{"compound": "low-density a-InGaZnO₄ (ρ = 5.24 g/cm³)", "system": "O atom (bonded to 2 In and 1 Ga at 1.81 to 2.20 Å), quenched structure 5, no defects", "method": "DFT (r2SCAN)", "remark": "such values missed their lab check; a learned potential made the glass", "quadrupole coupling C_Q of ¹⁷O [MHz]": 5.60, "field-gradient asymmetry η": 0.55}